DFT results

Task: estimate the HSE03 result for the (11-20) surface of BAlAsSb (R3m) (7.8 Å thick).
Answer: calculated band gap 1.09 eV